First-principles data

formula  space group  case  method  remark  result
hexagonal ZnAuZr  P63/mmc  -  DFT-r2SCAN  -  basal-plane ρe-ph at 300 K 48.14 uOhm cm; e-ph resistivity at 300 K (I ∥ c) 13.98 uOhm cm; λ 0.570; 300 K electron mean free path 4.690 nm
tetragonal SnSr4Te5  I4/mmm  under uniaxial strain of +1.5% in the [001] direction  MACE-MPA-0 (machine-learned potential)  -  volume per atom 37.4 Å^3/atom
orthorhombic NbAsS  Immm  -  r²SCAN+D3(BJ)+SOC  -  theoretical E_gap 0.00 eV
monoclinic ZnC4H4S4  C2  -  DFT-PBEsol  doubtful  electron effective mass m* 1.74 m_e